DFT results

gas-phase reaction Pt(acac)2 → Pt(acac)(CH3) + CH3C(O)CHCO, acac: acetylacetonate / RPBE//PBE0-D3(BJ) (remark: not checked against measurements) / ΔHr(T = 298 K) 226.2 kJ/mol
a-TiO2 with an OH site density of 4.1 sites/nm², reaction [C4H12NSi]* + Ru(tmm)(CO)3 → [C4H12NSi]Ru(tmm)(CO)2* + CO (Ru(tmm)(CO)3 = tricarbonyl(trimethylenemethane)ruthenium) at a full inhibitor layer of bis(dimethylamino)dimethylsilane (bound by SiMe2(NMe2)2 + H* → SiC4H12N* + C2H7N; 2.0 per nm²), 1.46 nm² surface unit cell, gas-phase pressure of 10 Pa / transition-state theory on optB88-vdW//r2SCAN+rVV10 (remark: not checked against measurements; an unconfirmed saddle; one patch of a glass that a learned potential made; with estimated vibrations) / log10(r_net / s⁻¹) per site at 150 °C, competing reactions neglected -14.3 / log10(r_net / s⁻¹) per site at 250 °C, competing reactions neglected -11.8 / log10(r_net / s⁻¹) per site at 350 °C, competing reactions neglected -10.1
breaking of the Si-O bond in a cluster model of SiO2, Si(OH)3-OSiH3, on reaction with H2F3⁻ in the aqueous phase, 3 added explicit waters, c(etchant) = 1 mol/L, along the associative path / r2SCAN-D4/SMD//B3LYP-D4 (remark: this method missed its lab check; in ωB97M-V/SMD it lies below a neighboring minimum, so is no barrier from that side) / ΔG(isolated reactants → Si–O cleavage TS4) at 25 °C 28.4 kJ/mol
gaseous YMe2, name: dimethylyttrium / binary-encounter-Bethe (BEB) theory on Hartree-Fock orbitals with an ωB97M-V threshold (remark: not checked against measurements; Hartree-Fock's electronic state may differ from DFT's) / electron-impact ionisation rate coefficient for Maxwellian electrons at kT = 2 eV 2.4e-15 m³/s / electron-impact ionisation rate coefficient for Maxwellian electrons at kT = 3 eV 9.4e-15 m³/s / electron-impact ionisation rate coefficient for Maxwellian electrons at kT = 5 eV 3.5e-14 m³/s / electron-impact ionisation rate coefficient for Maxwellian electrons at kT = 10 eV 1.2e-13 m³/s
hydroxylated monoclinic ZrO2(-111) with 4.5 bridging OH nm⁻², tricarbonyl(trimethylenemethane)ruthenium adsorbed on a full inhibitor layer of (dimethylamino)trimethylsilane (bound by SiMe3(NMe2) + H* → SiC3H9* + C2H7N; 3.0 per nm²), 1.33 nm² surface unit cell, gas-phase pressure of 10 Pa / transition-state theory on ωB97M-V//r2SCAN+rVV10 (remark: not checked against measurements; with estimated vibrations) / log10 of the equilibrium fractional coverage of the molecular (non-dissociated) precursor state at 250 °C, ignoring its reactions -9.6
a-SiO2 with an OH site density of 4.1 sites/nm², reaction O-H* + MoCp2H2 → O-MoH2(C5H5)* + CpH (MoCp2H2 = bis(cyclopentadienyl)dihydridomolybdenum), 1.45 nm² surface unit cell, gas-phase pressure of 10 Pa / transition-state theory on r2SCAN+rVV10 (remark: this method missed its lab check on sticking probabilities; one patch of a glass that a learned potential made; the adsorbed and transition states count from slightly different forms of the surface; the product can fall back, so it assumes a further step that takes 1 s; the reference surface relaxed to a lower form; the slab has a lower form; with estimated vibrations) / log10(r_net / s⁻¹) per site at 150 °C, competing reactions neglected -7.6 / log10(r_net / s⁻¹) per site at 250 °C, competing reactions neglected -8.1 / log10(r_net / s⁻¹) per site at 350 °C, competing reactions neglected -6.7 / log10(r_net / s⁻¹) per site at 450 °C, competing reactions neglected -5.4
rutile TiO2 supercell (16 formula units) containing 1 oxygen vacancy and 1 Ca substituting for Ti, lowest arrangement found, stress-free, space group Fmm2, the ideal rutile cell's axes a ≤ b / PBEsol on r2SCAN+rVV10 geometries (remark: not checked against measurements; the rutile cell can't hold a distortion that may lower it) / average a-axis dynamical effective charge of oxygen -2.83 e / average Born effective charge of O along the b axis -2.83 e / mean Z*cc(O) -3.48 e
the Σ3 (441)/(225)[1-10] asymmetric tilt grain boundary in CsCl-type RhAl / r²SCAN / d_min(Al-Al) 2.39 Å / minimum Al-Rh distance 2.37 Å / d_min(Rh-Rh) 2.84 Å
oxygen vacancy with added fluorine near the interface between Si4O5N2 and (001) silicon, z = 0.3 Å into amorphous Si4O5N2, with z = 0 at interface 1 / HSE06 (remark: one site in one model; not checked against measurements) / passivation energy relative to F2 molecules (negative if exothermic) with the Fermi level at Si midgap -3.62 eV / energy of the passivation reaction consuming HF and liberating 1/2 H2, for a Fermi level in the middle of the Si gap (negative values exothermic) -0.71 eV
silicon, substitutional iron, spin-polarized, total moment 4 μB at charge state 0 and 5 μB at charge state -1 / HSE06 (remark: the spin is unsure; the carrier changes its orbital on the way; from an extrapolated curve; such barriers missed their lab check, and real ones can be far lower) / height of the crossing point above the initial-state minimum in the configuration coordinate diagram, hole capture at q = -1 0.32 eV
gaseous V(O)Me, name: methyloxovanadium / ωB97X-D3(BJ) / interatomic distance d(V-O) 1.572 Å / interatomic distance d(V-C) 2.102 Å / θ(C–V–O) 123 °
bixbyite In2O3 (Ia-3), Cr on In's site, in its lowest form at each charge / HSE06 (remark: the supercell may bias an open shell's anisotropy; not checked against measurements) / lowest eigenvalue of the elastic dipole tensor in charge state 0 (positive for lattice expansion) -9.4 eV / second-largest principal component of the elastic dipole tensor for charge state 0 (positive if the defect expands the lattice) -9.4 eV / largest principal value of the elastic dipole tensor in charge state 0 (positive for lattice expansion) -8.2 eV
the gas-phase ion-pair formation e⁻ + PCl2Br → PCl2⁺ + Br⁻ + e⁻ / r2SCAN-D4//ωB97X-D3(BJ) (remark: not checked against measurements) / thermochemical threshold at 0 K 7.98 eV
bare W(110), tetrakis(dimethylamido)hafnium adsorbed on a full inhibitor layer of pyridine (bound by pyridine → C5H4N* + ½ H2; 4.7 per nm²), less one molecule per cell,, 1.48 nm² cell / r2SCAN+rVV10 (remark: not checked against measurements) / E_ads of the molecule (negative = bound) -1.15 eV
Si(OEt)4 adsorbed on hydroxylated bixbyite Y2O3(111), with 3.1 bridging OH per nm², intact molecule, surface coverage 0.52 nm^-2 / r2SCAN+rVV10 / length of the shortest adsorbate-to-surface O-Y bond 2.38 Å / length of the shortest adsorbate-to-surface Si-O bond 1.75 Å / maximum change in Si–O bond length upon adsorption 0.111 Å / maximum change in C–O bond length upon adsorption -0.022 Å
the reaction AlHCl2* → AlHCl* + Cl* on Mo(110) / harmonic transition-state theory on rev-vdW-DF2 (remark: this method missed its lab check on barriers; no saddle was found on the path) / log10 of the forward rate constant in s⁻¹ at 200 °C 13.0 / log10 of the forward rate constant in s⁻¹ at 300 °C 13.1 / log10 of the forward rate constant in s⁻¹ at 400 °C 13.1 / log10 of the reverse rate constant in s⁻¹ at 300 °C, per site at unit coverages 6.7 / log10 of the reaction probability per gas-surface collision at 300 °C 0.0